Computed values

We ran r²SCAN+U on interstitial O in Mn2SiO4 (space group Pnma) and found that its binding energy E_b of one inserted O atom is 0.07 eV, its volume change on inserting one O atom is 2.1 Å^3 and its Δμ_tot of the cell upon incorporation of a single O atom is 2 μB.
We ran r2SCAN on tetragonal Li2 S4 Si1 Zn1 (space group I-4) and found that its ρ_calc is 2.53 g/cc, its E_hull (compound itself excluded from the hull) is -24 meV atom⁻¹ and its cohesive energy E_c is 3.80 eV/atom.